Q: What does MACE-MPA-0 (machine-learned potential) give for ZrNiGe4 (P4/mmm) (+1% biaxial strain in the (001) plane) (remark: doubtful: it relaxed to a cell whose proportions differ from the given one's by over 8%)?
A: The volume is 18.8 Å³ per atom.

Task: estimate the SevenNet-0 (machine-learned potential) result for Ac2HfN2S2 (I4/mmm, no. 139).
Answer: volume 19.8 Å³ per atom

Task: estimate the PET-OMat-S (machine-learned potential) result for Ni5Si (Cmmm).
Answer: volume 10.7 Å³ per atom

Q: What does PBEsol give for Co2ScTi4Y (Pm, no. 6) (at 5 GPa)?
A: The volume is 16.3 Å³ per atom.